TcCsI6 (R-3m)
functional: TM
remark: doubtful: it includes the strain energy of another functional's geometry
heat of formation: -0.55 eV/atom

AlPt6Zr (P4/mmm)
functional: PBEsol
heat of formation: -0.90 eV/atom

Ag2UO4 (I4/mmm)
functional: HSE06
heat of formation: -1.87 eV/atom

TaBiO4 (I41/amd)
functional: MACE-MPA-0 (machine-learned potential)
heat of formation: -2.26 eV/atom

Ir3PtGe2 (P-6m2)
functional: RPA@r2SCAN
heat of formation: -0.05 eV/atom

Sn3In2Ag3 (R-3m)
functional: LDA
heat of formation: 0.07 eV/atom

Sn3CoAgAu7 (Imm2)
functional: optB88-vdW
remark: doubtful: it includes the strain energy of another functional's geometry
heat of formation: 0.02 eV/atom

AlIrZrBa (F-43m)
functional: r2SCAN
remark: doubtful
heat of formation: -0.01 eV/atom

CoFeTiGe (F-43m)
functional: MACE-MPA-0 (machine-learned potential)
heat of formation: -0.48 eV/atom

GaInCd2Pt4 (P4/mmm)
functional: r2SCAN
heat of formation: -0.48 eV/atom

TiCoPtAl (Pmma)
functional: r2SCAN-L
remark: doubtful: it includes the strain energy of another functional's geometry
heat of formation: -0.62 eV/atom

Ag3FeF7 (Cmmm)
functional: PBEsol
heat of formation: -1.42 eV/atom

WSr3S6 (C2/m)
functional: rSCAN
remark: doubtful: it includes the strain energy of another functional's geometry
heat of formation: -1.50 eV/atom

Ni4Nb (I4/m)
functional: SevenNet-0 (machine-learned potential)
heat of formation: -0.26 eV/atom

SbAlO3 (R3m)
functional: r2SCAN
heat of formation: -2.31 eV/atom

Al2Cu3Pt3 (Pmmm)
functional: rev-vdW-DF2
remark: doubtful: it includes the strain energy of another functional's geometry
heat of formation: -0.58 eV/atom

LaY2Lu3O9 (Cm)
functional: r2SCAN
heat of formation: -3.82 eV/atom

NiAg2Ir (I4/mmm)
functional: PBEsol
heat of formation: 0.47 eV/atom

Sc8SnGe3N2 (Amm2)
functional: PBEsol
heat of formation: -1.16 eV/atom

Pt2Mo2TiTa3 (I4mm)
functional: r2SCAN
heat of formation: -0.48 eV/atom

Hg3MgS2Se2 (R3m)
functional: SCAN+rVV10
heat of formation: -0.52 eV/atom

IrSeF (P3m1)
functional: LDA
heat of formation: -0.76 eV/atom

Mn2HfP2 (I4/mmm)
functional: RPA@r2SCAN
heat of formation: -0.74 eV/atom

Au5Ir3 (P4/mmm)
functional: SevenNet-l3i5 (machine-learned potential)
heat of formation: 0.39 eV/atom